Q: What does HSE06 hybrid DFT give for Bi₃ScSe₆ (space group R-3) (remark: with a gap too narrow to bar tunnelling)?
A: The n-MOSFET drain-induced barrier lowering is 203 mV/V and the SS (nFET) is 91 mV per decade.

Task: estimate the HSE06 hybrid DFT result for Y₂GeI₂ (space group R-3m) (remark: with a gap too narrow to bar tunnelling).
Answer: n-MOSFET drain-induced barrier lowering 71 mV/V and SS (nFET) 72 mV per decade